r2SCAN run on Y4RhZn2Al [#166], (01-12) surface, Zn termination above Y finished: surface formation energy = 1.20 J m-2
r2SCAN run on KHg2-type SrAl2, (0 1 1) surface, Sr termination above Al finished: surface formation energy = 0.65 J m-2